| compound | space group | case | experiment | method | remark | result |
|---|---|---|---|---|---|---|
| FeCo | No. 221 | - | - | GGA-PBEsol | - | electronic DOS in a window of about ±0.2 eV centered on the Fermi energy 0.753 states/eV per atom; avg. Fermi velocity v_F 3.319 10⁵ m/s; spin polarization near the Fermi level -64.68 %; G_VRH 99.10 GPa; Hill-averaged Young's modulus 258.0 GPa; second-order elastic constant C11 292.1 GPa |
| wurtzite HgS | - | on the lattice of CdS | unstrained HgS (P3121): band gap 2.0 eV (red form) | mBJ | - | calculated smallest valence-to-conduction band gap at the same k-point 0.726 eV |
| SnPbSSe | Pm | -2.25% uniaxial strain along [010], other dimensions held | - | TPSS | - | calculated smallest valence-to-conduction band gap at the same k-point 0.849 eV |
| HgCd5Se3Te3 | No. 8 | +1% uniaxial strain along [100], other dimensions held | - | GGA-PBEsol | - | total energy per atom referenced to zero strain 0.456 meV per atom; uniaxial normal stress (compression negative) 0.651 GPa |
| fcc Fe | - | - | Fe (fcc, Fm-3m): saturation moment per atom 2.5 μB (film, metastable fcc, epitaxial, high-spin, lattice constant 3.65 A) | GGA-PBEsol | not the ground state | magnetic moment 0.00 Bohr magnetons per atom |
| GaAuRe2 | No. 123 | - | - | PET-OMat-S (machine-learned potential) | - | frequency of the lowest Γ-point optical mode (negative values denote imaginary frequencies) 117.6 cm⁻¹ |
| Ga2ScB3N6 | No. 8 | - | - | GGA-PBE | - | calculated E_gap 2.52 eV |
| MoWSTe3 | No. 156 | - | - | rev-vdW-DF2 | without LO-TO splitting | top zone-centre optical mode 386 cm⁻¹ |
| Ag3Sn | I4/mmm | - | Ag3Sn (Pmmn): density 9.83 g/cm³ (aged filings) | GGA-PBEsol | - | crystallographic density D_x 10.09 g cm⁻³; average nearest-neighbor distance 2.937 Å; unit-cell parameter a 4.224 Å; unit-cell parameter c 8.163 Å; ⟨d_NN⟩ (Ag site, 12-fold coordination) 2.953 Å |
| B2NAs | No. 115 | - | - | PW91 | - | volume 9.8 Å3/atom |
| AgCl | No. 221 | - | AgCl (cerargyrite, Fm-3m): static permittivity 12.3 | GGA-PBEsol | - | ε_s 26.6 |
| NiFe7 | No. 123 | - | - | GGA-PBE | - | unit-cell parameter a 2.856 Å; unit-cell parameter c 11.34 Å; crystallographic density D_x 8.072 g cm⁻³; average nearest-neighbor distance 2.465 Å; minimum first-shell coordination distance d_min of Fe 2.462 Å; longest Fe–neighbour distance in the first coordination sphere 2.477 Å |
| Al2In4P5Sb | No. 6 | -4.5% uniaxial strain along [001] | - | PET-OMAD-S (machine-learned potential) | - | volume 24.3 Å3/atom |
| Ti3ZrO8 | No. 1 | -0.5% biaxial strain in the (001) plane | - | GGA-PBE | - | electron band mass 0.74 m0 |
| GeBi2SeTe3 | No. 44 | - | - | WC | doubtful: it includes the strain energy of another functional's geometry | ΔH_f -0.07 eV per atom |
| Zn2MgNi | No. 123 | - | - | GGA-PBE | - | crystallographic density D_x 6.065 g cm⁻³; average nearest-neighbor distance 2.609 Å; unit-cell parameter a 3.124 Å; unit-cell parameter c 5.995 Å; ⟨d_NN⟩ (Mg site, 12-fold coordination) 2.890 Å |